Simulation summary

BLYP run on RhNiCu2 intermetallic in C2/m, #12, (010) slab, d_slab = 5.1 Å finished: density of states within about 0.2 eV of the Fermi level = 1.352 states/eV per atom, spin polarisation near the Fermi level = -53.08 %, largest spin moment on one atom = 0.590 μB
vdW-DF2 run on RhPt2Ge4 in C2/m finished: density of states within about 0.2 eV of the Fermi level = 0.262 states/eV per atom
PBEsol run on titanium vanadium oxide TiVO4 in C222_1, #20 finished: lowest optical phonon at the zone centre (negative if imaginary) = -31.88 cm⁻¹
PBEsol run on FeCo2PdNi4 in P-4m2 finished: density of states within about 0.4 eV of the Fermi level = 1.137 states/eV per atom, spin polarisation near the Fermi level = -57.40 %, largest spin moment on one atom = 2.670 μB
r²SCAN run on magnesium cadmium zinc sulfide MgCd2Zn2S5 in Imm2, #44, (100) slab, d_slab = 7.9 Å finished: surface energy = 0.51 J/m2
PBEsol run on PbK2SeTe in P-1, #2, tin substituting for lead (Sn(Pb)), 1 out of 6 (remark: doubtful: it relaxed to a cell whose proportions differ from the given one's by over 8%) finished: substitution energy = -0.12 eV
r²SCAN run on CoCu2Al4 intermetallic in R-3m, #166 finished: formation energy = -0.13 eV/atom
PET-OMat-S (machine-learned potential) run on HfZr2N in R-3m (remark: without LO-TO splitting) finished: highest zone-center phonon = 470 cm-1
HISS run on barium gold germanide BaAu3Ge in C2/m, #12 finished: density of states within about 0.4 eV of the Fermi level = 0.343 states/eV per atom
PBEsol run on Ir3Cu2 in R-3m, (0001) surface, 10.7 Å film finished: theoretical band gap = 0.00 eV
PET-OMat-S+D3(BJ) (machine-learned potential) run on cadmium mercury zinc sulfide CdHg3Zn2S6 in P3m1, #156, neutral vacant sulfur site (Va(S)) (site 1 of 6), supercell size: 36 atoms, reference: pure elements finished: formation energy = 1.57 eV
PBE0@PBE run on In4SeS3, two-dimensional (2D) nanosheet (remark: doubtful) finished: electron affinity = 3.84 eV
r²SCAN run on hafnium titanium carbide HfTiC2 in Pmmn, #59 finished: lattice constant a = 3.176 Å, lattice constant b = 4.511 Å, lattice constant c = 6.342 Å, density = 9.150 g/cm³, mean distance to the nearest neighbour = 2.212 Å, shortest distance between two atoms = 2.185 Å
MS1 run on barium strontium magnesium arsenide BaSrMgAs2 in Cmc2_1, #36, (110) slab, d_slab = 13.1 Å (remark: doubtful: it includes the strain energy of another functional's geometry) finished: surface energy = 0.85 J/m2
PBEsol run on tribarium silicate (Ba3SiO5) in P-43m, #215 finished: theoretical band gap = 2.83 eV
r²SCAN run on Sr2PbO4-type cadmium orthostannate, selenium substituting for cadmium (Se(Cd)), 1 out of 8 finished: substitution energy = 4.07 eV